Calculated properties

interstitial O in amorphous In-Ga-Zn-O with an In:Ga:Zn atomic ratio of 1:3:2, at a site where it rests at charge 0 as a peroxide ion, with O bonded to Ga at 1.88 Å, Zn at 2.05 Å, and O bonded to Zn at 2.13 Å, In at 2.21 Å, Fermi level at the conduction band minimum, against ½O2 by HSE06 (relaxed in HSE06) (remark: a learned potential made the glass; not checked against measurements, and a related check on crystals missed; one site in one model) -> energy required to form the defect in charge state -1 0.20 eV
Al(N(CH3)2)2 adsorbed on Al-terminated D023-ZrAl3(110) by rev-vdW-DF2 (remark: this method missed its lab check) -> formation energy referenced to solid Al and gas-phase CH4, NH3 and H2 1.09 eV